Simulation summary

r²SCAN+D3(BJ) run on AsI3 (arsenic triiodide) (R-3, #148), uniaxial strain ε = -1% along [1-100] finished: avg. transverse strain εT = 0.125 %
DFT (r2SCAN) run on NbMoN2 (P-3m1), -4.5% uniaxial strain along [0001] finished: avg. transverse strain εT = 1.333 %
DFT (PBEsol) run on PbSn4S5 (I4/mmm, #139), uniaxial strain ε = +2% along [001] finished: avg. transverse strain εT = -0.190 %
DFT (PBEsol) run on TiCrAlC (P3m1, #156), uniaxial strain ε = +3% along [0001] finished: avg. transverse strain εT = -0.615 %
DFT (PBEsol) run on YAlO3 (yttrium orthoaluminate) (R-3c, #167), uniaxial strain ε = -1.2% along [0001] finished: avg. transverse strain εT = 0.214 %
DFT (PBEsol) run on 4H diamond (C) (P63/mmc), -0.8% uniaxial strain along [0001] finished: avg. transverse strain εT = 0.027 %
DFT (PBE) run on wurtzite mercury sulfide (P6_3mc, #186), uniaxial strain ε = -1.2% along [11-20] finished: avg. transverse strain εT = 0.426 %
DFT (PBEsol) run on Pd3Pb2S2 (R-3m), +2% uniaxial strain along [11-20] finished: avg. transverse strain εT = -0.679 %
DFT (PBE) run on Rb2Mg2SbBi (P4mm, #99), uniaxial strain ε = +2% along [001] finished: avg. transverse strain εT = -0.371 %
DFT (PBE) run on SnGe (I-4m2, #119), uniaxial strain ε = +1.2% along [110] finished: avg. transverse strain εT = -0.302 %
DFT (PBEsol) run on Ga3AsSb2 (I-4m2, #119), uniaxial strain ε = +1.2% along [001] finished: avg. transverse strain εT = -0.366 %
DFT (PBEsol) run on LaAgO2 (R-3m), +1% uniaxial strain along [0001] finished: avg. transverse strain εT = -0.326 %
DFT (PBEsol) run on Li4SrSe2I2 (P4/mmm, #123), uniaxial strain ε = +2% along [110] finished: avg. transverse strain εT = -0.508 %
DFT (PBE) run on theta-CuGa2 (P4/mmm, #123), uniaxial strain ε = +1.5% along [110] finished: avg. transverse strain εT = -0.297 %
DFT (PBEsol) run on Nb4InC3 (P63/mmc), +0.8% uniaxial strain along [0001] finished: avg. transverse strain εT = -0.172 %
DFT (PBE) run on δ-MoN (P63mc), +1% uniaxial strain along [0001] finished: avg. transverse strain εT = -0.301 %
DFT (PBE) run on B2AlP2As (P3m1, #156), uniaxial strain ε = -1.2% along [0001] finished: avg. transverse strain εT = 0.205 %
DFT (PBEsol) run on Li2TaNbO6 (R3, #146), uniaxial strain ε = -1% along [0001] finished: avg. transverse strain εT = 0.295 %
DFT-LDA run on Ga2AlN3 (P3m1), +1.2% uniaxial strain along [11-20] finished: avg. transverse strain εT = -0.301 %
DFT (PBE) run on ZnCdTe2 (P3m1, #156), uniaxial strain ε = -1.5% along [11-20] finished: avg. transverse strain εT = 0.436 %
DFT (PBEsol) run on GaAl4As5 (R3m), -1.2% uniaxial strain along [0001] finished: avg. transverse strain εT = 0.256 %
DFT (PBEsol) run on CoCu (P6_3/mmc, #194), uniaxial strain ε = -0.8% along [1-100] finished: avg. transverse strain εT = 0.262 %
PBE+D3(BJ) run on BiSbTe3 (R-3m, #166), uniaxial strain ε = -1.5% along [1-100] finished: avg. transverse strain εT = 0.503 %
PBE+D3(BJ) run on CdHgBr2I2 (P-4m2), +0.5% uniaxial strain along [110] finished: avg. transverse strain εT = -0.227 %